First-principles data

| Crystal | Case | Method | Remark | Result |
|---|---|---|---|---|
| one In atom on free-standing pristine monolayer h-BN, at 6% biaxial tension | - | RPBE on r²SCAN+rVV10 geometries | not checked against measurements | activation energy for penetration of the sheet from the site where it lands 6.99 eV |
| amorphous In-Ga mixed oxide with a molar In-to-Ga ratio of 2:1 | In atom (bonded to 5 O at 2.04 to 2.16 Å), defect-free, melt-quenched sample 3 | r²SCAN | such values missed their lab check, which had only other elements; a learned potential made the glass | ¹¹⁵In quadrupolar coupling constant C_Q 346 MHz; electric field gradient asymmetry parameter 0.46 |